DFT results

## aqueous equilibrium [Ti(H2O)7]⁴⁺ + F⁻ ⇌ [TiF(H2O)5]³⁺ + 2 H2O
LC-ωPBE-D3(BJ)/SMD//B3LYP-D4 with no outer waters results
remark: the same calculation in ωB97M-V/SMD missed its lab check; the method's mean absolute error on like measurements is 8.8 log units
log10 of the stability constant at 25 °C: 37.5

## anation of [RuF5(H2O)]⁻ by F⁻ to [RuF6]²⁻ in aqueous media (leaving group H2O)
PBE0-D3(BJ)/SMD//B3LYP-D4 with no outer waters results
remark: the same calculation in ωB97M-V/SMD missed its lab check; the method's mean absolute error on like measurements is 8.8 log units
log10 of the stability constant at 25 °C: 13.5

## aqueous equilibrium [Ba(H2O)9]²⁺ + C2H4O7P2⁴⁻ ⇌ [Ba(C2H4O7P2)(H2O)4]²⁻ + 5 H2O, ligand, in any protonation state: 1-hydroxyethane-1,1-diphosphonate
ωB97M-V/SMD//B3LYP-D4 with 12 explicit outer waters results
remark: this method missed its lab check; the method's mean absolute error on like measurements is 1.8 log units
log10 of the stability constant at 25 °C: 2.2
standard reaction free energy ΔG° at 25 °C: -12.7 kJ/mol

## aqueous complexation reaction [Ru(H2O)6]³⁺ + C5H7O2⁻ = [Ru(C5H7O2)(H2O)4]²⁺ + 2 H2O, ligand, in any protonation state: acetylacetonate
r2SCAN-D4/SMD//B3LYP-D4 with 12 explicit outer waters results
remark: the same calculation in ωB97M-V/SMD missed its lab check; the method's mean absolute error on like measurements is 1.9 log units
log10 of the stability constant at 25 °C: 18.7